Compound  Symmetry  Case  Theory  Remark  Result
Mg6Bi2AsN  Fm-3m  holes  r2SCAN with spin–orbit coupling  The undoped crystal's own electrons and holes change the coefficient by 10 μV/K or more up to 10¹⁸ per cm³ at 600 K and up to 10¹⁹ at 900 K, and the second set's often at heavier doping and lower temperature too. Those values, of which some even have their sign reversed, hang on the gap, and on giving electrons and holes the same relaxation time. r2SCAN usually makes a gap too narrow. HSE06 gives these bands a gap of 0.39 eV  thermoelectric power (TEP) at 900 K with doping of 1e+18 per cubic centimetre -68 μV K⁻¹; thermoelectric power (TEP) at 900 K with doping of 1e+19 per cubic centimetre 313 μV K⁻¹; thermoelectric power (TEP) at 900 K with doping of 1e+20 per cubic centimetre 219 μV K⁻¹; thermoelectric power (TEP) at 900 K with doping of 1e+21 per cubic centimetre 120 μV K⁻¹
Sb2AsSe2  #12  holes  r2SCAN with spin–orbit coupling  The undoped crystal's own electrons and holes change the coefficient by 10 μV/K or more up to 10¹⁹ per cm³ at 300 K, up to 10¹⁹ at 600 K and up to 10²⁰ at 900 K, and the second set's often at heavier doping and lower temperature too. Those values, of which some even have their sign reversed, hang on the gap, and on giving electrons and holes the same relaxation time. r2SCAN usually makes a gap too narrow. HSE06 gives these bands a gap of 0.29 eV  thermoelectric power (TEP) at 900 K with doping of 1e+18 per cubic centimetre -75 μV K⁻¹; thermoelectric power (TEP) at 900 K with doping of 1e+19 per cubic centimetre -33 μV K⁻¹; thermoelectric power (TEP) at 900 K with doping of 1e+20 per cubic centimetre 163 μV K⁻¹; thermoelectric power (TEP) at 900 K with doping of 1e+21 per cubic centimetre 88 μV K⁻¹
ordered BaTe0.5Se2.5  #8  holes  r2SCAN with spin–orbit coupling  The undoped crystal's own electrons and holes change the coefficient by 10 μV/K or more up to 10¹⁸ per cm³ at 600 K and up to 10¹⁹ at 900 K, and the second set's often at heavier doping and lower temperature too. Those values, of which some even have their sign reversed, hang on the gap, and on giving electrons and holes the same relaxation time. r2SCAN usually makes a gap too narrow. HSE06 gives these bands a gap of 0.99 eV  thermoelectric power (TEP) at 900 K with doping of 1e+18 per cubic centimetre -21 μV K⁻¹; thermoelectric power (TEP) at 900 K with doping of 1e+19 per cubic centimetre 387 μV K⁻¹; thermoelectric power (TEP) at 900 K with doping of 1e+20 per cubic centimetre 298 μV K⁻¹; thermoelectric power (TEP) at 900 K with doping of 1e+21 per cubic centimetre 125 μV K⁻¹
LaPdSb  P63/mmc  holes  HSE06 with spin–orbit coupling  -  thermoelectric power (TEP) at 900 K with doping of 1e+18 per cubic centimetre -7 μV K⁻¹; thermoelectric power (TEP) at 900 K with doping of 1e+19 per cubic centimetre -6 μV K⁻¹; thermoelectric power (TEP) at 900 K with doping of 1e+20 per cubic centimetre 4 μV K⁻¹
ordered Ga0.75Al0.25N  #215  holes  HSE06 with spin–orbit coupling  -  thermoelectric power (TEP) at 900 K with doping of 1e+18 per cubic centimetre 799 μV K⁻¹; thermoelectric power (TEP) at 900 K with doping of 1e+19 per cubic centimetre 600 μV K⁻¹; thermoelectric power (TEP) at 900 K with doping of 1e+20 per cubic centimetre 403 μV K⁻¹; thermoelectric power (TEP) at 900 K with doping of 1e+21 per cubic centimetre 210 μV K⁻¹
alpha-cristobalite GaPO4  -  electrons  HSE06 with spin–orbit coupling  -  thermoelectric power (TEP) at 900 K with doping of 1e+18 per cubic centimetre -553 μV K⁻¹; thermoelectric power (TEP) at 900 K with doping of 1e+19 per cubic centimetre -356 μV K⁻¹; thermoelectric power (TEP) at 900 K with doping of 1e+20 per cubic centimetre -171 μV K⁻¹
IrP2  #14  holes  r2SCAN with spin–orbit coupling  The undoped crystal's own electrons and holes change the coefficient by 10 μV/K or more up to 10¹⁹ per cm³ at 900 K, and the second set's often at heavier doping and lower temperature too. Those values hang on the gap, and on giving electrons and holes the same relaxation time. r2SCAN usually makes a gap too narrow. HSE06 gives these bands a gap of 1.17 eV  thermoelectric power (TEP) at 900 K with doping of 1e+18 per cubic centimetre 360 μV K⁻¹; thermoelectric power (TEP) at 900 K with doping of 1e+19 per cubic centimetre 488 μV K⁻¹; thermoelectric power (TEP) at 900 K with doping of 1e+20 per cubic centimetre 310 μV K⁻¹; thermoelectric power (TEP) at 900 K with doping of 1e+21 per cubic centimetre 139 μV K⁻¹
HoAgSn  #186  electrons  HSE06  -  thermoelectric power (TEP) at 900 K with doping of 1e+18 per cubic centimetre -26 μV K⁻¹; thermoelectric power (TEP) at 900 K with doping of 1e+19 per cubic centimetre -26 μV K⁻¹; thermoelectric power (TEP) at 900 K with doping of 1e+20 per cubic centimetre -27 μV K⁻¹; thermoelectric power (TEP) at 900 K with doping of 1e+21 per cubic centimetre -32 μV K⁻¹
BaC2  #15  electrons  r2SCAN with spin–orbit coupling  -  thermoelectric power (TEP) at 900 K with doping of 1e+18 per cubic centimetre -579 μV K⁻¹; thermoelectric power (TEP) at 900 K with doping of 1e+19 per cubic centimetre -382 μV K⁻¹; thermoelectric power (TEP) at 900 K with doping of 1e+20 per cubic centimetre -194 μV K⁻¹
ordered Ba0.5Sr0.5As  #189  electrons  HSE06 with spin–orbit coupling  -  thermoelectric power (TEP) at 900 K with doping of 1e+18 per cubic centimetre -553 μV K⁻¹; thermoelectric power (TEP) at 900 K with doping of 1e+19 per cubic centimetre -452 μV K⁻¹; thermoelectric power (TEP) at 900 K with doping of 1e+20 per cubic centimetre -266 μV K⁻¹; thermoelectric power (TEP) at 900 K with doping of 1e+21 per cubic centimetre -98 μV K⁻¹
Mg2OSe  #59  holes  HSE06 with spin–orbit coupling  -  thermoelectric power (TEP) at 900 K with doping of 1e+18 per cubic centimetre 700 μV K⁻¹; thermoelectric power (TEP) at 900 K with doping of 1e+19 per cubic centimetre 502 μV K⁻¹; thermoelectric power (TEP) at 900 K with doping of 1e+20 per cubic centimetre 303 μV K⁻¹; thermoelectric power (TEP) at 900 K with doping of 1e+21 per cubic centimetre 105 μV K⁻¹
HfCoAs  #62  holes  HSE06 with spin–orbit coupling  -  thermoelectric power (TEP) at 900 K with doping of 1e+18 per cubic centimetre -49 μV K⁻¹; thermoelectric power (TEP) at 900 K with doping of 1e+19 per cubic centimetre -48 μV K⁻¹; thermoelectric power (TEP) at 900 K with doping of 1e+20 per cubic centimetre -39 μV K⁻¹; thermoelectric power (TEP) at 900 K with doping of 1e+21 per cubic centimetre 52 μV K⁻¹
Mg2Sn3O8  P63mc  holes  r2SCAN with spin–orbit coupling  The holes are so heavy that they may hop rather than move in bands, which the calculation assumes  thermoelectric power (TEP) at 900 K with doping of 1e+18 per cubic centimetre 885 μV K⁻¹; thermoelectric power (TEP) at 900 K with doping of 1e+19 per cubic centimetre 687 μV K⁻¹; thermoelectric power (TEP) at 900 K with doping of 1e+20 per cubic centimetre 489 μV K⁻¹; thermoelectric power (TEP) at 900 K with doping of 1e+21 per cubic centimetre 291 μV K⁻¹
SmBi  Fm-3m  electrons  HSE06  -  thermoelectric power (TEP) at 900 K with doping of 1e+18 per cubic centimetre -12 μV K⁻¹; thermoelectric power (TEP) at 900 K with doping of 1e+19 per cubic centimetre -12 μV K⁻¹; thermoelectric power (TEP) at 900 K with doping of 1e+20 per cubic centimetre -13 μV K⁻¹; thermoelectric power (TEP) at 900 K with doping of 1e+21 per cubic centimetre -24 μV K⁻¹
ordered Ba0.8Sr0.2F2  #87  holes  r2SCAN with spin–orbit coupling  The holes are so heavy that they may hop rather than move in bands, which the calculation assumes  thermoelectric power (TEP) at 900 K with doping of 1e+18 per cubic centimetre 932 μV K⁻¹; thermoelectric power (TEP) at 900 K with doping of 1e+19 per cubic centimetre 734 μV K⁻¹; thermoelectric power (TEP) at 900 K with doping of 1e+20 per cubic centimetre 536 μV K⁻¹; thermoelectric power (TEP) at 900 K with doping of 1e+21 per cubic centimetre 338 μV K⁻¹
MgNb4O10  P1  electrons  HSE06 with spin–orbit coupling  -  thermoelectric power (TEP) at 900 K with doping of 1e+18 per cubic centimetre -684 μV K⁻¹; thermoelectric power (TEP) at 900 K with doping of 1e+19 per cubic centimetre -526 μV K⁻¹; thermoelectric power (TEP) at 900 K with doping of 1e+20 per cubic centimetre -328 μV K⁻¹; thermoelectric power (TEP) at 900 K with doping of 1e+21 per cubic centimetre -140 μV K⁻¹
cubic ScF3  -  electrons  HSE06 with spin–orbit coupling  -  thermoelectric power (TEP) at 900 K with doping of 1e+18 per cubic centimetre -846 μV K⁻¹; thermoelectric power (TEP) at 900 K with doping of 1e+19 per cubic centimetre -648 μV K⁻¹; thermoelectric power (TEP) at 900 K with doping of 1e+20 per cubic centimetre -449 μV K⁻¹; thermoelectric power (TEP) at 900 K with doping of 1e+21 per cubic centimetre -252 μV K⁻¹
BaCu2Se2  #139  holes  HSE06 with spin–orbit coupling  -  thermoelectric power (TEP) at 900 K with doping of 1e+18 per cubic centimetre 671 μV K⁻¹; thermoelectric power (TEP) at 900 K with doping of 1e+19 per cubic centimetre 492 μV K⁻¹; thermoelectric power (TEP) at 900 K with doping of 1e+20 per cubic centimetre 307 μV K⁻¹; thermoelectric power (TEP) at 900 K with doping of 1e+21 per cubic centimetre 170 μV K⁻¹
WO(P2O7)  C2/m  electrons  HSE06 with spin–orbit coupling  -  thermoelectric power (TEP) at 900 K with doping of 1e+18 per cubic centimetre -768 μV K⁻¹; thermoelectric power (TEP) at 900 K with doping of 1e+19 per cubic centimetre -569 μV K⁻¹; thermoelectric power (TEP) at 900 K with doping of 1e+20 per cubic centimetre -371 μV K⁻¹; thermoelectric power (TEP) at 900 K with doping of 1e+21 per cubic centimetre -171 μV K⁻¹
Li2GeO3  #36  electrons  r2SCAN with spin–orbit coupling  -  thermoelectric power (TEP) at 900 K with doping of 1e+18 per cubic centimetre -558 μV K⁻¹; thermoelectric power (TEP) at 900 K with doping of 1e+19 per cubic centimetre -361 μV K⁻¹; thermoelectric power (TEP) at 900 K with doping of 1e+20 per cubic centimetre -175 μV K⁻¹
CuGaGeS4  #82  holes  r2SCAN with spin–orbit coupling  -  thermoelectric power (TEP) at 900 K with doping of 1e+18 per cubic centimetre 837 μV K⁻¹; thermoelectric power (TEP) at 900 K with doping of 1e+19 per cubic centimetre 638 μV K⁻¹; thermoelectric power (TEP) at 900 K with doping of 1e+20 per cubic centimetre 440 μV K⁻¹; thermoelectric power (TEP) at 900 K with doping of 1e+21 per cubic centimetre 243 μV K⁻¹
Cd2SnGeP4  I-4  holes  r2SCAN with spin–orbit coupling  The undoped crystal's own electrons and holes change the coefficient by 10 μV/K or more up to 10¹⁸ per cm³ at 900 K, and the second set's often at heavier doping and lower temperature too. Those values hang on the gap, and on giving electrons and holes the same relaxation time. r2SCAN usually makes a gap too narrow. HSE06 gives these bands a gap of 1.44 eV  thermoelectric power (TEP) at 900 K with doping of 1e+18 per cubic centimetre 671 μV K⁻¹; thermoelectric power (TEP) at 900 K with doping of 1e+19 per cubic centimetre 484 μV K⁻¹; thermoelectric power (TEP) at 900 K with doping of 1e+20 per cubic centimetre 293 μV K⁻¹; thermoelectric power (TEP) at 900 K with doping of 1e+21 per cubic centimetre 130 μV K⁻¹
NbFeP  #62  holes  r2SCAN with spin–orbit coupling  The undoped crystal's own electrons and holes change the coefficient by 10 μV/K or more up to 10²¹ per cm³ at 300 K, up to 10²¹ at 600 K and up to 10²¹ at 900 K, and the second set's often at heavier doping and lower temperature too. Those values, of which some even have their sign reversed, hang on the overlap, and on giving electrons and holes the same relaxation time. r2SCAN can close a real gap  thermoelectric power (TEP) at 900 K with doping of 1e+18 per cubic centimetre 1 μV K⁻¹; thermoelectric power (TEP) at 900 K with doping of 1e+19 per cubic centimetre 1 μV K⁻¹; thermoelectric power (TEP) at 900 K with doping of 1e+20 per cubic centimetre 1 μV K⁻¹; thermoelectric power (TEP) at 900 K with doping of 1e+21 per cubic centimetre 5 μV K⁻¹
SrCu4Sn2  #140  electrons  r2SCAN with spin–orbit coupling  The undoped crystal's own electrons and holes change the coefficient by 10 μV/K or more up to 10²¹ per cm³ at 300 K, up to 10²¹ at 600 K and up to 10²¹ at 900 K, and the second set's often at heavier doping and lower temperature too. Those values, of which some even have their sign reversed, hang on the overlap, and on giving electrons and holes the same relaxation time. r2SCAN can close a real gap  thermoelectric power (TEP) at 900 K with doping of 1e+18 per cubic centimetre -4 μV K⁻¹; thermoelectric power (TEP) at 900 K with doping of 1e+19 per cubic centimetre -4 μV K⁻¹; thermoelectric power (TEP) at 900 K with doping of 1e+20 per cubic centimetre -3 μV K⁻¹; thermoelectric power (TEP) at 900 K with doping of 1e+21 per cubic centimetre 0 μV K⁻¹
InPO4·H2O  P-1  holes  r2SCAN with spin–orbit coupling  The holes are so heavy that they may hop rather than move in bands, which the calculation assumes  thermoelectric power (TEP) at 900 K with doping of 1e+18 per cubic centimetre 835 μV K⁻¹; thermoelectric power (TEP) at 900 K with doping of 1e+19 per cubic centimetre 637 μV K⁻¹; thermoelectric power (TEP) at 900 K with doping of 1e+20 per cubic centimetre 439 μV K⁻¹; thermoelectric power (TEP) at 900 K with doping of 1e+21 per cubic centimetre 241 μV K⁻¹
CaTiGeO5  #15  holes  HSE06 with spin–orbit coupling  -  thermoelectric power (TEP) at 900 K with doping of 1e+18 per cubic centimetre 840 μV K⁻¹; thermoelectric power (TEP) at 900 K with doping of 1e+19 per cubic centimetre 642 μV K⁻¹; thermoelectric power (TEP) at 900 K with doping of 1e+20 per cubic centimetre 443 μV K⁻¹; thermoelectric power (TEP) at 900 K with doping of 1e+21 per cubic centimetre 245 μV K⁻¹
YCuS2  #62  electrons  HSE06 with spin–orbit coupling  -  thermoelectric power (TEP) at 900 K with doping of 1e+18 per cubic centimetre -727 μV K⁻¹; thermoelectric power (TEP) at 900 K with doping of 1e+19 per cubic centimetre -529 μV K⁻¹; thermoelectric power (TEP) at 900 K with doping of 1e+20 per cubic centimetre -331 μV K⁻¹; thermoelectric power (TEP) at 900 K with doping of 1e+21 per cubic centimetre -147 μV K⁻¹
Cs3Bi  Fm-3m  holes  r2SCAN with spin–orbit coupling  The undoped crystal's own electrons and holes change the coefficient by 10 μV/K or more up to 10¹⁸ per cm³ at 600 K and up to 10¹⁹ at 900 K, and the second set's often at heavier doping and lower temperature too. Those values, of which some even have their sign reversed, hang on the gap, and on giving electrons and holes the same relaxation time. r2SCAN usually makes a gap too narrow. HSE06 gives these bands a gap of 0.54 eV  thermoelectric power (TEP) at 900 K with doping of 1e+18 per cubic centimetre -131 μV K⁻¹; thermoelectric power (TEP) at 900 K with doping of 1e+19 per cubic centimetre 406 μV K⁻¹; thermoelectric power (TEP) at 900 K with doping of 1e+20 per cubic centimetre 302 μV K⁻¹; thermoelectric power (TEP) at 900 K with doping of 1e+21 per cubic centimetre 121 μV K⁻¹
Mg5Pd10Si16  #216  holes  r2SCAN with spin–orbit coupling  The undoped crystal's own electrons and holes change the coefficient by 10 μV/K or more up to 10²¹ per cm³ at 300 K, up to 10²¹ at 600 K and up to 10²¹ at 900 K, and the second set's often at heavier doping and lower temperature too. Those values, of which some even have their sign reversed, hang on the overlap, and on giving electrons and holes the same relaxation time. HSE06 gives these bands no gap  thermoelectric power (TEP) at 900 K with doping of 1e+18 per cubic centimetre -44 μV K⁻¹; thermoelectric power (TEP) at 900 K with doping of 1e+19 per cubic centimetre -44 μV K⁻¹; thermoelectric power (TEP) at 900 K with doping of 1e+20 per cubic centimetre -43 μV K⁻¹; thermoelectric power (TEP) at 900 K with doping of 1e+21 per cubic centimetre -26 μV K⁻¹
Sn2GeF6  #2  electrons  HSE06 with spin–orbit coupling  -  thermoelectric power (TEP) at 900 K with doping of 1e+18 per cubic centimetre -677 μV K⁻¹; thermoelectric power (TEP) at 900 K with doping of 1e+19 per cubic centimetre -479 μV K⁻¹; thermoelectric power (TEP) at 900 K with doping of 1e+20 per cubic centimetre -284 μV K⁻¹; thermoelectric power (TEP) at 900 K with doping of 1e+21 per cubic centimetre -108 μV K⁻¹
indium beta-alumina (InAl11O17)  -  electrons  r2SCAN with spin–orbit coupling  -  thermoelectric power (TEP) at 900 K with doping of 1e+18 per cubic centimetre -734 μV K⁻¹; thermoelectric power (TEP) at 900 K with doping of 1e+19 per cubic centimetre -535 μV K⁻¹; thermoelectric power (TEP) at 900 K with doping of 1e+20 per cubic centimetre -336 μV K⁻¹; thermoelectric power (TEP) at 900 K with doping of 1e+21 per cubic centimetre -134 μV K⁻¹
O3-NaScO2  #166  holes  HSE06 with spin–orbit coupling  -  thermoelectric power (TEP) at 900 K with doping of 1e+18 per cubic centimetre 856 μV K⁻¹; thermoelectric power (TEP) at 900 K with doping of 1e+19 per cubic centimetre 657 μV K⁻¹; thermoelectric power (TEP) at 900 K with doping of 1e+20 per cubic centimetre 460 μV K⁻¹; thermoelectric power (TEP) at 900 K with doping of 1e+21 per cubic centimetre 265 μV K⁻¹